dissociation of adsorbed CH3C(CH2)CH2 into adsorbed CH3C(CH)CH2 and H on Mo(110); harmonic transition-state theory on r2SCAN+rVV10//rev-vdW-DF2 (remark: the same calculation in rev-vdW-DF2 missed its lab check on barriers); decadic logarithm of the forward rate coefficient in s⁻¹ at 200 °C 8.6; decadic logarithm of the forward rate coefficient in s⁻¹ at 300 °C 9.5; decadic logarithm of the forward rate coefficient in s⁻¹ at 400 °C 10.1; log10 of the backward rate constant in site⁻¹ s⁻¹ at 300 °C and unit coverages 5.0
a-Ta2O5 with an OH site density of 4.7 sites/nm², reaction O-H* + MoO2Cl2 → O-MoO2Cl* + HCl at a full inhibitor layer of acetic acid (bound by AcOH + OH* → C2H3O2* + H2O; 3.9 per nm²), less one molecule per cell,, lateral cell area 1.27 nm², under 10 Pa of gas; transition-state theory on HSE06-D3(BJ)//r2SCAN+rVV10 (remark: not checked against measurements; from a constrained structure, not a true saddle; one patch of a glass that a learned potential made; other bonds change too; the slab has a lower form; with estimated vibrations); common logarithm of the net per-site reaction rate in s⁻¹ at 250 °C, competition from other reactions ignored -0.8; common logarithm of the net per-site reaction rate in s⁻¹ at 400 °C, competition from other reactions ignored 1.7; common logarithm of the net per-site reaction rate in s⁻¹ at 550 °C, competition from other reactions ignored 1.2
monoclinic ZrO2 in P21/c, C on O's site next to interstitial H, charge 0, spin 1/2, on the O site with 3 Zr at a mean 2.09 Å, about C1 symmetry, nucleus: O with 4 Zr at 2.16 to 2.27 Å, 2.88 Å from the atom with the most spin; r2SCAN on HSE06 geometries (remark: this charge is never the stable one); ¹⁷O nuclear quadrupole coupling e²Qq/h -0.73 MHz; ∫(ρ↑ − ρ↓) dV over the atom's Voronoi cell 0.031 electrons
free-standing Hf0.5Zr0.5O2 slab (parent phase: tetragonal P42/nmc, orientation: (001), cation layers: 2), Miller indices referred to a 3.6 × 3.6 × 5.2 Å cell, alternating Hf and Zr planes, 2 O each replaced by 2 F per surface per 26 Å² cell; PBEsol on r2SCAN+rVV10 geometries (remark: not checked against measurements; the film left that phase as it relaxed, and what it became depends on the search); surface excess energy per unit area, averaged over the top and bottom surfaces and referenced to the crystal and free HF and H2O at 0 K -1.265 J/m^2; relative energy (references: monoclinic P21/c bulk, free HF and free H2O, 0 K) -905.0 meV per cation; absolute electrostatic potential energy difference between the vacuum regions on either side of the slab 0.00 eV
β-Si3N4(0001) with 6.0 × 10¹⁴ NH2/cm² and 6.0 × 10¹⁴ NH/cm², etch step (*N)2TiF2 + HF(g) → (*N)TiF3 + *NH (HF breaking the Ti-N back bond; once the site has reacted with 1 HF; Ti in place of the reacting Si atom; the site also has a dative bond to *NH2), periodic slab with a lateral area of 1.50 nm²; r2SCAN+rVV10; computed Eg of the thin slab before reaction, surface states included 2.51 eV
(2×1) Si(100) with one chlorine atom chemisorbed on each atom of the surface dimers, etch step (*Si)2(*SiCl)Si• + COF2(g) → (*Si)2(*SiCl)SiF + COF(g) (the dangling bond taking F from COF2), periodic slab with a lateral area of 1.18 nm²; transition-state theory on r2SCAN+rVV10 (remark: this method missed its lab check on barriers; semilocal DFT tends to lower or remove radicals' barriers); log10 of the elementary-step rate per free surface site in s⁻¹ from the gas at p = 1 Torr and T = 250 °C -5.6; log10 of the elementary-step rate per free surface site in s⁻¹ from the gas at p = 1 Torr and T = 600 °C -1.8
clean Ru(0001), reaction Ti(NMe2)4 → C8H23N4Ti* + H* (by C-H scission; Ti(NMe2)4 = tetrakis(dimethylamido)titanium) at a full inhibitor layer of butanethiol (bound by BuSH → C4H9S* + ½ H2; 5.7 per nm²), lateral cell area: 1.57 nm²; r2SCAN+rVV10 (remark: not checked against measurements; a surface atom is drawn up, over an unknown barrier; from a constrained structure, not a true saddle); TS energy relative to separated reactants 4.58 eV; activation barrier from the adsorbed state 5.20 eV; change in transition-state energy on inhibition, inhibited minus uninhibited, most favourable site on each surface 7.92 eV
F⁻-induced Si–Ge bond scission in the SiGe model cluster Si(SiH3)2(OH)-GeH3 in water, plus 3 explicit H2O, etchant conc. 1 M, proceeding directly with no adduct on a path other than the lowest found; ωB97M-V/SMD//B3LYP-D4 (remark: this method missed its lab check; ωB97M-V's barriers for Ge and SiGe are far above those from measured etch rates); Gibbs free energy of activation ΔG‡ at 25 °C for the greatest climb from the reactants or any previously reached minimum 56.4 kJ/mol
gas-phase reaction [GaFCl2]2 → 2 GaFCl2; CCSD(T)//PBE0-D3(BJ); dissociation enthalpy ΔH at 298 K 162.3 kJ/mol
gas-phase oxygen transfer Ru(PhEt) + N2O → RuO(PhEt) + N2, PhEt: ethylbenzene; ωB97M-V//ωB97X-D3(BJ) (ωB97X-V for some structures) (remark: this method missed its lab check on activation energies; a lower saddle may exist); H(TS) − H(separated reactants) at 298 K for triplet step 1 of 2 -14.0 kJ/mol
gaseous [ZnH(NMe2)]2; PBE0-D3(BJ); dipole moment of the molecule, μ 0.63 D; HOMO level -6.48 eV; computed energy difference between the LUMO and the HOMO 5.78 eV; ZPVE 464.1 kJ/mol; molar entropy under standard conditions of pressure, 298 K 467 J/(mol K); harmonic wavenumber of the strongest infrared band 441 cm⁻¹
α-cristobalite SiO2(101) with 4.9 single silanols per nm², etch step (*O)SiF3 + H2O(g) → *OH + SiF3(OH)(g) (H2O breaking the last Si-O back bond), 1.63 nm² cell; r2SCAN+rVV10 (remark: not checked against measurements); adsorption energy E_ads before reaction (negative = exothermic) -0.60 eV; ΔE (separated reactants → separated products) 0.36 eV; energy of the adsorbed products relative to the separated reactants -0.35 eV; E_des of the gaseous product 0.71 eV
aqueous [Ag(C3H4N2)(H2O)3]⁺, roughly tetrahedral, singlet, ligand bound by 1 ring N, protonated at ring N; ligand, in any protonation state: pyrazole; B3LYP-D4/C-PCM with no outer waters; O–H bond length of the H with the most positive partial charge 0.970 Å; ZPVE 374.1 kJ/mol; number of atoms directly bonded to the silver atom 4
HfO2 (amorphous, 6.7 surface OH per nm²), surface Hf atom (bonded to 6 O, and to N of the adsorbate; 3.0 Å below the adsorbate-free surface's top heavy atom) beside reacted Hf(NMe2)4 (turned into C8H25HfN4 (with H from the slab, on Hf and O)), adsorption density 0.84 nm⁻²; r2SCAN+rVV10 (remark: one small patch, and a learned potential made the glass; other products may be lower); min. Hf-O bond distance 2.05 Å; Hf-O bond length (max) 2.22 Å; Hf–N(ads) bond length 2.42 Å
gas-phase reaction InH2(hmds) → InH + SiMe3(NHSiMe3), hmds: bis(trimethylsilyl)amido; transition-state theory on r2SCAN-D4//PBE0-D3(BJ) (remark: not checked against measurements); log10 of the high-pressure-limit rate constant in s⁻¹ at 200 °C -5.2; log10 of the high-pressure-limit rate constant in s⁻¹ at 300 °C -2.0; log10 of the high-pressure-limit rate constant in s⁻¹ at 400 °C 0.3
amorphous InGaZnO4 with a low mass density of 5.24 g cm⁻³, O vacancy (charge +1; the missing O was bonded to 1 In and 2 Zn; nearest metals Zn at 1.7 Å, In at 2.2 Å, Zn at 2.3 Å, Zn at 3.7 Å and In at 4.0 Å); r2SCAN (remark: not checked against measurements; a learned potential made the glass; this form is never the stable one in HSE06); standard deviation σ of the entire In, Ga and H hyperfine pattern in ESR 303.3 mT; second-moment width √M2 of the full In, Ga and H ESR hyperfine envelope omitting the nucleus with the largest share of M2 11.2 mT; effective fraction of the ~170-atom cell over which the spin is delocalised (participation ratio) 0.044
elementary step Al(N(CH3)2)2F* → Al(N(CH3)2)2* + F* over the Al–Ir-terminated (110) surface of IrAl; harmonic transition-state theory on r2SCAN+rVV10//rev-vdW-DF2 (remark: the same calculation in rev-vdW-DF2 missed its lab check on barriers); decadic logarithm of the forward rate coefficient in s⁻¹ at 200 °C 1.6; decadic logarithm of the forward rate coefficient in s⁻¹ at 300 °C 3.7; decadic logarithm of the forward rate coefficient in s⁻¹ at 400 °C 5.2; log10 of the backward rate constant in site⁻¹ s⁻¹ at 300 °C and unit coverages 11.0; log10 of the reaction probability per incident gas molecule at 300 °C 0.0
two-atom system of uncharged Ga and Hg in free space, lowest state found, V(r)/(Z_1Z_2e²/4πε_0r); scalar-relativistic r2SCAN (remark: not checked against measurements); φ(r = 1.4 Å) 0.00134; φ(r = 1.5 Å) 0.000921; φ(r = 1.6 Å) 0.000627; φ(r = 1.8 Å) 0.000278; φ(r = 2 Å) 0.000107; φ(r = 2.2 Å) 2.52e-05
tetragonal ZrO2:Y,Ta (P42/nmc, 3.12% Y and 3.12% Ta relative to all cations), σ = 0, single SQS configuration, Zr30YTaO64; PBEsol (remark: not checked against measurements); pseudocubic short-axis length 5.072 Å; pseudocubic lattice parameter bpc, with apc ≤ bpc ≤ cpc 5.076 Å; max(apc, bpc, cpc) 5.183 Å
cleavage of bromine from surface-bound SiBr2, with SiBr and Br both staying adsorbed, on NbSi2(10-12) terminated by silicon; rev-vdW-DF2 (remark: not checked against measurements); reaction energy with each species adsorbed separately -0.99 eV
intermediate in the homogeneous gas-phase conversion of MoO2Br2 and N2H4 into MoO2(NH2NH)Br and HBr via protolysis, singlet electronic state, H still bonded to N and Mo newly bonded to N, no other reacting bonds present; PBE0-D3(BJ)//ωB97X-D3(BJ) (remark: not checked against measurements); ΔH(298 K) relative to separated reactants -5.3 kJ/mol
Si3H8* → SiH3SiH2* + SiH3* on Si-terminated IrSi(011) (b < a < c); RPBE//rev-vdW-DF2 (remark: not checked against measurements; an adsorbate has partly split); reaction energy with each species adsorbed separately -2.69 eV
the reaction RuO4* → RuO3* + O* on Ru/Si-terminated CsCl-type RuSi(110); harmonic transition-state theory on RPBE//rev-vdW-DF2 (remark: the surface itself rearranges; a reactant or product has no intact minimum); decadic logarithm of the forward rate coefficient in s⁻¹ at 200 °C 4.7; decadic logarithm of the forward rate coefficient in s⁻¹ at 300 °C 6.2; decadic logarithm of the forward rate coefficient in s⁻¹ at 400 °C 7.3; log10 of the reaction probability per incident gas molecule at 300 °C 0.0
clean W(110), ordered monolayer of the thiol C8H18S (R-SH → RS* + ½ H2, R = octyl), 3.54 molecules/nm², 1 per cell; rev-vdW-DF2 (remark: this kind of calculation missed its lab check; such changes were mostly too negative); work function shift relative to the uncoated surface -2.13 eV
gaseous GeMe(vinyl), name: methyl(vinyl)germanium; binary-encounter-Bethe (BEB) theory on Hartree-Fock orbitals with an ωB97M-V threshold (remark: not checked against measurements); total electron-impact ionization cross section at 70 eV 11.8 Å²; total electron-impact ionization cross section at 100 eV 11.2 Å²; total electron-impact ionization cross section at 200 eV 8.49 Å²; total electron-impact ionization cross section at 500 eV 4.82 Å²; total electron-impact ionization cross section at 1000 eV 2.88 Å²
reaction AlH2(acac)* → AlH(acac)* + H* on Al/Rh-terminated RhAl(110), acac: acetylacetonate; rev-vdW-DF2 (remark: this method puts whole depositions too far uphill); reaction energy with each species adsorbed separately -0.04 eV
clean Pt(111), reaction [C5H6O2]H* + MoO2Cl2 → [C5H6O2]MoOCl2(OH)* at a full inhibitor layer of acetylacetone (enol) (bound by Hacac → C5H7O2* + ½ H2; 2.4 per nm²), lateral cell area: 1.67 nm²; rev-vdW-DF2//r2SCAN+rVV10 (remark: not checked against measurements); TS energy relative to separated reactants 0.09 eV; activation barrier from the adsorbed state 0.70 eV; ΔE_rxn (separated reactants → adsorbed products) -0.68 eV
clean NiAl(110), surface Ni atom (bonded to 6 Al and 4 Ni, and to O of the adsorbate; 0.2 Å below the adsorbate-free surface's top heavy atom) beside reacted O3 (split into 3 × O (on Al and Ni)), adsorption density 1.08 nm⁻²; r2SCAN ΔSCF on r2SCAN+rVV10 geometries (remark: its lab check passed, but had no case like this; other products may be lower); EB(Ni 2p3/2) (EF = 0, calibrated to one experimental line) 852.54 eV; Ni 2p3/2 binding energy shift relative to the substrate peak -0.33 eV; Ni 2p3/2 XPS shift due to initial-state effects, measured from the substrate's own peak -0.15 eV; final-state component of the Ni 2p3/2 CLS (referenced to the substrate line) -0.18 eV
the aqueous equilibrium [Co(H2O)6]²⁺ + C3H5O3⁻ ⇌ [Co(C3H5O3)(H2O)5]⁺ + H2O, ligand, in any protonation state: L-lactate; r2SCAN-D4/SMD//B3LYP-D4 with 12 explicit outer waters (remark: the same calculation in ωB97M-V/SMD missed its lab check; the method's mean absolute error on like measurements is 1.9 log units); common logarithm of the equilibrium binding constant at 25 °C 4.5
water-solvated Ge(GeH3)3-GeH3, before the bond indicated by the dash is attacked; ωB97M-V/SMD//B3LYP-D4; Wiberg bond order (WBO) of the germanium–germanium bond to the leaving group 0.98; intrinsic atomic orbital partial charge on the central germanium atom -0.10 e; IAO-derived partial atomic charge on the Ge being displaced 0.29 e; HOMO energy -9.221 eV; LUMO level (possibly a diffuse orbital) 1.117 eV
In-Ga-Zn oxide (amorphous, 1:1:2 metal atomic ratio), O atom (bonded to 1 In, 1 Ga and 2 Zn; 2.91 Å from the defect) at an O vacancy (charge 0; the missing O was bonded to 1 Ga and 2 Zn; nearest metals Ga at 1.5 Å, Zn at 1.6 Å, Zn at 2.0 Å, Zn at 3.5 Å and Zn at 3.6 Å); LAK on r2SCAN geometries (remark: such values missed their lab check; a learned potential made the glass); C_Q(¹⁷O) 1.86 MHz
wurtzite GaN with Ca on 16.7% of the cation sites and Si on 16.7% of the cation sites, (0001) film at +2% biaxial strain, one quasi-random Ga32Ca8Si8N48 cell; r2SCAN+rVV10; V per cation 24.17 Å3; c/a axial ratio 1.556; mean wurtzite u value 0.3860; average biaxial film stress σf (compressive negative) 6.2 GPa